formula  space group  system  method  proportion of the equilibrium crystal habit covered by {0001} faces [%]
Ti5CuSb3  P63/mcm  face: (0 0 1)  r²SCAN  4
WC-type ZrSe  P$\bar{6}$m2, #187  -  r²SCAN  6
Sc$_2$Nb$_2$AlC$_2$Br  P6$_3$/mmc, #194  face: (0 0 1)  r²SCAN  81